[ωB97M-V//ωB97X-D3(BJ)] gaseous Sn(SH)2, name: bis(sulfanyl)tin (remark: not checked against measurements): vertical IE = 9.05 eV, ionization energy (adiabatic) = 8.80 eV, EA_v = 0.84 eV, electron affinity (adiabatic) = 1.17 eV, vertical detachment energy of the anion = 1.52 eV
[RPBE//rev-vdW-DF2] reaction cymene* + O* → cyclo[C(C(CH3)2)CHCHC(CH3)CHCH]* + OH* on Ru(0001), cymene: p-cymene: E_TS − E_IS, with the reactants adsorbed separately as the initial state = 1.22 eV
[TASK on r2SCAN geometries] crystalline germanium (Fd-3m) with 3.4×10²⁰ cm⁻³ of thallium impurities occupying 0.781% of the lattice sites, periodically repeated neutral dopants, lattice constants fixed at the undoped r2SCAN values, no SOC, L-point conduction band edge (remark: not checked against measurements): depth of the Fermi level below the VBM (pristine host, same hole density, compensating jellium) = 0.235 eV
[HSE06-D3(BJ)//r2SCAN+rVV10] amorphous HfO2 with 6.7 OH per nm², reaction [C4H10O3P]H* + HfCp(NMe2)3 → [C4H10O3P]Hf(C5H5)(NMe2)2* + HNMe2 (HfCp(NMe2)3 = (cyclopentadienyl)tris(dimethylamido)hafnium) at a full inhibitor layer of butylphosphonic acid (bound by BuPO3H2 + OH* → PC4H10O3* + H2O; 3.3 per nm²), 1.19 nm² cell (remark: not checked against measurements; one patch of a glass that a learned potential made): reaction energy from the separated reactants to the adsorbed products = -0.71 eV, reaction energy including product desorption, relative to the separated reactants = -0.77 eV
[LDA] polar orthorhombic (Pca21) HfO2 with Ca on 3.12% of the cation sites and compensating vacancies on 1.56% of the O sites, (001) film at -3% biaxial strain, one quasi-random Hf31CaO63 cell, uniform polarization reversal through the tetragonal structure (remark: the same calculation in r2SCAN+rVV10 missed its lab check; real films switch at far lower fields): homogeneous-switching coercive field from the path's steepest slope, forward = 14.2 MV/cm, E_c,int from the path's maximum slope, backward direction = 11.9 MV/cm
[r2SCAN+rVV10] free-standing α-Al₂O₃ in the corundum structure (R-3c, (01-12) slab, thickness = 8 cation layers), Miller indices based on a 4.8 × 4.8 × 13.0 Å unit cell, relaxed in-plane lattice constants, areas taken before relaxation, unpassivated (remark: this method missed its lab check): cation layer 1–2 spacing change vs. bulk (layer 1 at surface, avg. of both sides) = -9.4 %, cation layer 2–3 spacing change vs. bulk (layer 1 at surface, avg. of both sides) = 2.8 %, cation layer 3–4 spacing change vs. bulk (layer 1 at surface, avg. of both sides) = -0.5 %, cation layer 4–5 spacing change vs. bulk (layer 1 at surface, avg. of both sides) = 0.1 %
[harmonic transition-state theory on optB88-vdW//rev-vdW-DF2] reaction Al(N(CH₃)₂)(CH₃)₂* → Al(CH₃)₂* + N(CH₃)₂* on Al/Sc-terminated Al₃Sc(111) (remark: the same calculation in rev-vdW-DF2 missed its lab check on barriers): log₁₀ of the forward rate constant k_f (s⁻¹) at 200 °C = 6.5, log₁₀ of the forward rate constant k_f (s⁻¹) at 300 °C = 7.7, log₁₀ of the forward rate constant k_f (s⁻¹) at 400 °C = 8.5, log10 of the reverse rate constant in s⁻¹ at 300 °C, per site at unit coverages = 8.5, log10 of the reaction probability per incident gas molecule at 300 °C = 0.0
[HSE06] 4H-SiC, Co on the Si site (CoSi), 4H polytype, charge 0, spin 1/2, on the hexagonal site of Si, about Cs symmetry, nucleus: Si with 4 C at 1.88 to 1.90 Å, 3.08 Å from the atom with the most spin, mean of 2 alike (remark: may be spin-contaminated; the isotropic part lacks core polarization): isotropic hyperfine constant a(²⁹Si) = -13.5 MHz, ²⁹Si anisotropic hyperfine parameter b (with A∥ = a + 2b) = -0.69 MHz